Calculated properties

When the reaction ethanedithiol → C2H5S2* + H* (by S-H scission; ethanedithiol = 1,2-ethanedithiol) on amorphous Al2O3 surface bearing 7.2 OH groups per nm² (1.11 nm² cell) is calculated with ωB97M-V//r²SCAN+rVV10 (remark: not checked against measurements; one patch of a glass that a learned potential made; the slab has a lower form), the reaction energy (from the separated reactants to the adsorbed products) is -0.80 eV.
When the etch step (*Ge)2(*GeF)SiF + H(g) → (*Ge)2SiHF + *GeF• (H• breaking the Si-Ge dimer bond, from the Si side) on Si0.5Ge0.5(100)-(2×1), with one F on each dimer atom (at a site where one Si atom starts bonded to F at 1.59, Ge at 2.38, Ge at 2.39, Ge at 2.46 Å, 1.22 nm² cell) is calculated with HSE06-D3(BJ)//r²SCAN+rVV10 (remark: not checked against measurements; one random arrangement of the alloy), the reaction energy (from the separated reactants to the product) is -1.71 eV.
We ran r²SCAN+rVV10 on the reaction O-H* + HfCp2Me2 → O-Hf(C5H5)2Me* + CH4 (HfCp2Me2 = bis(cyclopentadienyl)dimethylhafnium) on hydroxylated monoclinic ZrO2(-111), with 4.5 bridging OH per nm² (1.33 nm² cell) (remark: not checked against measurements) and found that its reaction energy (from the separated reactants to the adsorbed products) is -2.66 eV, its reaction energy (from the separated reactants to the separated products) is -2.59 eV and its desorption energy of the gaseous product is 0.07 eV.
When the ligand dissociation step Al(L)Cl* → AlCl* + L* (L = N,N'-dimethylacetamidinate) on the Al/Rh-terminated RhAl(110) slab (Me-amd: N,N'-dimethylacetamidinate) is calculated with rev-vdW-DF2 (remark: this method puts whole depositions too far uphill), the reaction energy (each species adsorbed separately) is 0.24 eV.
When the H-transfer step from adsorbed SiHBr2 to the Mo(111) surface, SiHBr2* → SiBr2* + H* is calculated with optB88-vdW//rev-vdW-DF2 (remark: not checked against measurements), the reaction energy (each species adsorbed separately) is -0.37 eV.
We ran RPBE//rev-vdW-DF2 on the reaction Al(hfac)(CH3)* → Al(CH3)* + hfac* on Ru(0001) (hfac: hexafluoroacetylacetonate) (remark: this method puts whole depositions too far uphill) and found that its reaction energy (each species adsorbed separately) is 0.89 eV.
When the reaction SiH2OC(CH3)(CHC(CH3)(O))* → acac* + SiH2* on Co(0001) (acac: acetylacetonate) is calculated with rev-vdW-DF2 (remark: not checked against measurements), the reaction energy (each species adsorbed separately) is 0.24 eV.
We ran rev-vdW-DF2 on the decomposition step of surface-bound cyclic CH(CH3)CH2CH2CH2CH2 to cyclic C(CH3)CH2CH2CH2CH2 plus adsorbed H on Rh(111) (remark: not checked against measurements) and found that its reaction energy (each species adsorbed separately) is 0.09 eV.
We ran optB88-vdW//r²SCAN+rVV10 on the reaction Hthd → C11H19O2* + H* (in which further bonds part too; Hthd = 2,2,6,6-tetramethyl-3,5-heptanedione (enol)) on clean W(110) (1.48 nm² cell) (remark: not checked against measurements; other bonds change too) and found that its reaction energy (from the separated reactants to the adsorbed products) is -3.09 eV.
When the reaction HfCp(NMe2)3 → Hf(C5H5)(NMe2)2* + NMe2* (HfCp(NMe2)3 = (cyclopentadienyl)tris(dimethylamido)hafnium) at a full inhibitor layer of acetic acid (bound by AcOH → C2H3O2* + ½ H2; 6.7 per nm²), less one molecule per cell, on clean Cu(111) (1.48 nm² cell) is calculated with rev-vdW-DF2//r²SCAN+rVV10 (remark: not checked against measurements; a product has no bond to the surface, and might desorb; a surface atom is drawn up, over an unknown barrier; the inhibitors move aside, over an unknown barrier), the reaction energy (from the separated reactants to the adsorbed products) is 0.27 eV.
We ran RPBE//r²SCAN+rVV10 on the etch step (*N)3Si(NH2) + HF(g) → (*N)3SiF + NH3(g) (HF replacing NH2) on a-Si3N4 surface model with 4.3 NH2 sites and 4.3 NH sites per nm² (at the Si that starts bonded to N at 1.73, N at 1.73, N at 1.79 and N at 1.79 Å, whose 1.73 Å bond breaks, 1.16 nm² cell) (remark: not checked against measurements; its edge-sharing tetrahedra may be unusually reactive; one patch of a glass that a learned potential made; one site of one small amorphous model; the surface is metastable, as it has a lower form) and found that its reaction energy (from the separated reactants to the separated products) is -1.15 eV, its reaction energy (from the separated reactants to the adsorbed products, before desorption) is -1.23 eV and its desorption energy of the gaseous product is 0.07 eV.
When the reaction O-H* + AlMe3 → O-AlMe2* + CH4 (AlMe3 = trimethylaluminium) on amorphous SiO2 surface bearing 4.1 OH groups per nm² (1.45 nm² cell) is calculated with rev-vdW-DF2//r²SCAN+rVV10 (remark: not checked against measurements; one patch of a glass that a learned potential made; the slab has a lower form), the reaction energy (from the separated reactants to the adsorbed products) is -2.53 eV, the reaction energy (from the separated reactants to the separated products) is -2.33 eV and the desorption energy of the gaseous product is 0.20 eV.